Simulation summary

According to MACE-MPA-0 (machine-learned potential), a (100) slab of SnNiCuAg (Ama2) (8.7 Å film) has a specific surface energy of 0.8 J m⁻². At the HSEsol level, a (010) slab of Pd₂B (Pnnm) (12.7 Å film) (remark: doubtful: it includes the strain energy of another functional's geometry) shows a specific surface energy of 1.8 J m⁻². At the HSE06 level, a (010) slab of Al₂Ga₂InP₅ (Cm) (5.9 Å film) shows a specific surface energy of 0.9 J m⁻². At the r2SCAN+D3(BJ)-ATM level, a (010) slab of Al₂GaAs₂Sb (Imm2) (18.5 Å film) shows a specific surface energy of 1.0 J m⁻². At the PBEsol level, a (100) slab of CuPd₃Fe (Cmcm) (5.8 Å film) shows a specific surface energy of 2.0 J m⁻². At the r²SCAN level, the (010) surface of LaPTe (Pnma) (4.0 Å film) shows a specific surface energy of 0.6 J m⁻². According to r2SCAN+SOC, a (100) slab of SnRh₂Ti (I4/mmm) (8.2 Å film) (remark: doubtful: it includes the strain energy of another functional's geometry) has a specific surface energy of 2.0 J m⁻². At the HSE06 level, a (0001) slab of Ni₃Mg (P6₃/mmc) (8.2 Å film) (remark: doubtful: it includes the strain energy of another functional's geometry) shows a specific surface energy of 1.2 J m⁻².